Simulation summary

r2SCAN+rVV10 run on AgInOCl₂ (#63) finished: formation energy per atom = -1.27 eV/atom
DFT-r2SCAN run on Cs₄C₅O₁₁(CO₃) (#1) finished: formation energy per atom = -1.60 eV/atom
r2SCAN+rVV10 run on RbBiO₃ (#65) finished: V/N = 15.6 A^3/atom
rev-vdW-DF2 run on AuBrF (#122) finished: net spin moment = 0.00 μB/atom
r2SCAN+rVV10 run on Ba₄O(IO₆)(OH) (#38) finished: V/N = 16.4 A^3/atom
DFT-r2SCAN run on Li₇Sn (#225) finished: net spin moment = 0.00 μB/atom
DFT-r2SCAN run on ScTiO₃ (#62) finished: net spin moment = 0.20 μB/atom
r2SCAN+U run on SrFeO4 (I41/a) finished: formation energy per atom = -1.65 eV/atom
r2SCAN+U run on AlU₃O₆(OH)₆ (#148) finished: calculated density = 6.27 g/cc, energy relative to competing phases = 50 meV per atom
r2SCAN+rVV10 run on NaLiGeS₃ (#9) finished: calculated density = 2.61 g/cc, energy relative to competing phases = 6 meV per atom, crystal binding energy relative to isolated atoms = 3.68 eV/atom
DFT-r2SCAN run on Ce₃Pd₃Bi₄ (#220) (remark: the magnetic order is undecided) finished: maximum magnetic moment on an individual atom = 0.91 Bohr magnetons, magnetisation μ_0M = 0.00 T, magnitude of the spin polarization at the Fermi level = 2 %, magnetic energy difference ΔE = E_other − E_FM (lowest-energy other order) = -6 meV per magnetic atom
DFT-r2SCAN run on Ta₃GaC₂ (#194) finished: V/N = 13.1 A^3/atom
DFT-r2SCAN run on sodium metaborate (#14) finished: calculated density = 2.13 g/cc, energy relative to competing phases = 43 meV per atom, crystal binding energy relative to isolated atoms = 5.63 eV/atom; vs experiment: NaBO2 (hexagonal, R-3c): density = 2.464 g/cm³
DFT-PBE run on Ta₈PdSe (#129) finished: calculated density = 14.60 g/cc, energy relative to competing phases = -7 meV per atom, crystal binding energy relative to isolated atoms = 7.36 eV/atom, DOS at the Fermi level = 0.90 per eV per atom
DFT-r2SCAN run on Gd2SiO5 (P21/c) finished: maximum magnetic moment on an individual atom = 6.87 Bohr magnetons, magnetisation μ_0M = 0.00 T, magnetic energy difference ΔE = E_other − E_FM (lowest-energy other order) = -2 meV per magnetic atom
DFT-r2SCAN run on BeGa2S4 (I-4) finished: net spin moment = 0.00 μB/atom